crystal & symmetry & theory & DOS at EF with SOC [per eV per atom] \\
\hline
PdAuO₂ & No. 12 & r2SCAN & 0.13 \\